DFT results

Au-In compound Au5In2 (No. 15) | SevenNet-0 (machine-learned potential) | formation energy -0.1 eV per atom
Sc-Ru-In compound Sc5Ru4In (No. 123) | r2SCAN | volume 18 Å³ per atom
barium thiosilicate (Ba2SiS4) (No. 11), gallium substituting for silicon, substitution level 1/4 | HSE06 (remark: doubtful: a hybrid seldom loses a moment, so this one has probably kept a false state from its start) | calculated widest gap near the Fermi level 3.578 eV | calculated gap between filled and empty levels 0.000 eV | net spin moment of the cell 0.000 μB | largest spin moment on one atom 0.000 μB
ordered NpOI0.5Br0.5 (No. 74) | rMS-RPBEl | largest spin moment on one atom 3.926 μB
TiMnCoGe (titanium manganese cobalt germanide) (No. 216), (1 1 0) facet, 8.1 Å thin film | rev-vdW-DF2 | largest spin moment on one atom 2.573 μB
PbTe2 (lead telluride) (No. 205), (0 0 1) facet, 3.8 Å thin film | PBEsol | work function 4.1 eV
Sc3SiTe2(0 1 0) surface (No. 12), 6.0 Å thin film | HSE06 (remark: doubtful: it includes the strain energy of another functional's geometry) | surface energy 1.5 J/m²
alpha-molybdenum diboride (No. 191), copper substituting for molybdenum, 25% Cu substitution | PBEsol | density of states within about 0.4 eV of the Fermi level 0.420 states/eV per atom